{"compound": "CrMo2CN2", "space_group": "P-6m2", "method": "HSE", "theoretical band gap [eV]": 0.00}
{"compound": "RhTeBr", "space_group": "P3m1", "system": "2D sheet, layer number N = 1", "method": "GW (G0W0@r2SCAN)", "theoretical band gap [eV]": 2.76}